LDA run on Au3RhMn4Sb4 [P-43m] (remark: doubtful: it includes the strain energy of another functional's geometry) finished: mixing enthalpy with respect to F-43m MnRhSb and F-43m MnAuSb = -34.4 meV per atom